C (Fd-3m), Be on C's site next to interstitial C, charge -1, spin 1/2, about C1 symmetry, nucleus: C with 2 C at 1.25 to 1.34 Å and 1 Be at 1.59 Å, part of the defect and with the most spin by HSE06 hybrid DFT (remark: this charge is never the stable one) => isotropic ¹³C hyperfine coupling constant 146 MHz, dipolar ¹³C hyperfine coupling constant T (A∥ = a_iso + 2T) 72.3 MHz, N↑ − N↓ in the atom's Voronoi cell 0.641 electrons, s contribution to the site's PAW-sphere spin magnetisation 0.033 electrons, spin-up minus spin-down p occupation in the atom's PAW sphere 0.417 electrons
B diffusion along the coincidence interface of Ru(0001) with Ti-terminated TiN(111), matched at 16:13 surface cells, rotated by 13.9°, TiN strained by 0.3% and 0.3% by r2SCAN meta-GGA (remark: this method missed its lab check; an idealized interface) => E_m(B_i) along [2-1-10] 2.05 eV, E_m(B_i) along [01-10] 2.05 eV